Calculated properties

Calculations on a shorted capacitor of wurtzite Zn0.67Mg0.33O (0001) between Zr-ended ZrB2(0001) electrodes (8 cation planes thick, ordered alloy with zigzag chains of the rarer cation, AlB2-type ZrB2 strained to fit the film, single domain, at the interface that the polarization points away from) with r2SCAN+rVV10 (remark: not checked against measurements; an interface reacted) yield an areal density of contacts from the film's Mg to the electrode's Zr of 7.3 per nm², a shortest length of contacts from the film's Mg to the electrode's Zr of 3.05 Å and a mean length of contacts from the film's Mg to the electrode's Zr of 3.19 Å.